Calculated properties

At the r²SCAN+rVV10//rev-vdW-DF2 level, C2H5 adsorbed on Al-terminated NiAl(100) (remark: the same calculation in rev-vdW-DF2 missed its lab check) shows a formation energy referenced to gas-phase CH4 and H2 of 0.50 eV.
According to r²SCAN+rVV10//rev-vdW-DF2, Pt(111) with adsorbed SiF2CH3 (remark: the same calculation in rev-vdW-DF2 missed its lab check) has a ΔE_form (ref. CH4(g), SiH4(g), HF(g), H2(g)) of -4.22 eV.